With r²SCAN, we obtain for the (110) Ir4Rh surface (I4/m, #87) (film 12.8 angstroms in thickness) a density of states within about 0.2 eV of the Fermi level of 1.147 states/eV per atom.
Calculations on Ga replacing vanadium in YVO4 (I4_1/amd, #141) (1 out of 8) with r²SCAN yield a substitution energy of 7.96 eV.
Calculations on Y3GaSe2 (Immm, #71) with MACE-MPA-0 (machine-learned potential) yield an energy of formation of -1.44 eV/atom.
Calculations on a nanosheet of WSeTe (Pmmn, #59) (1 ML) with optB86b-vdW yield an electron affinity of 3.83 eV.
With HSE06, we obtain for the (110) HfZr3NbN5 surface (I4mm, #107) (film 6.8 angstroms in thickness) (remark: doubtful: the cells may differ in a second way, such as a distortion that only some of them made, so their differences needn't come from the stated change) a density of states within about 0.2 eV of the Fermi level of 0.213 states/eV per atom.
Calculations on Al replacing W in monoclinic WP2 (1 out of 12) with HISS yield a density of states within about 0.4 eV of the Fermi level of 0.180 states/eV per atom.
Calculations on HgGa4P4Se (R3m, #160) with GGA-PBEsol yield an energy of formation of -0.34 eV/atom.
With r²SCAN, we obtain for the (10-11) ZnGeO3 ilmenite surface (film 4.1 angstroms in thickness) an ionization energy of 6.76 eV.